Calculated properties

When orthorhombic CeIr2Al5 (Immm) is calculated with r2SCAN, the ρ is 7.55 g cm⁻³, the decomposition energy (negative if stable) is 73 meV per atom, the atomisation energy per atom is 5.36 eV per atom and the N(EF) is 0.47 per eV per atom.
We ran r2SCAN on rhombohedral PbFeO3 (R3) and found that its ρ is 8.43 g cm⁻³, its decomposition energy (negative if stable) is 81 meV per atom and its atomisation energy per atom is 4.52 eV per atom.
When VNi4Be (P4/nmm) is calculated with r2SCAN, the total magnetic moment per atom is 0.00 μ_B/atom.
We ran r2SCAN on tetragonal Cs2CaCl4 (I4/mmm) and found that its ρ is 2.97 g cm⁻³, its decomposition energy (negative if stable) is -2 meV per atom and its atomisation energy per atom is 3.76 eV per atom.
When hexagonal La(CN)3 (P6_3/m) is calculated with HSE06, the computed band gap Eg is 6.03 eV.
We ran r2SCAN+U on monoclinic Ca4FeO5 (C2/m) and found that its V/N is 13.0 Å³/atom.
When monoclinic Ca2Be(BO3)2 (C2) is calculated with r2SCAN+rVV10, the ΔHf is -3.02 eV per atom.
When Pd3Pb2S2 (C222) is calculated with r2SCAN, the ρ is 9.05 g cm⁻³, the atomisation energy per atom is 3.87 eV per atom and the N(EF) is 0.286 per eV per atom. In the lab, Pd3Pb2S2 (laflammeite, monoclinic) shows a density of 9.41 g/cm³ (natural mineral, calculated from X-ray cell).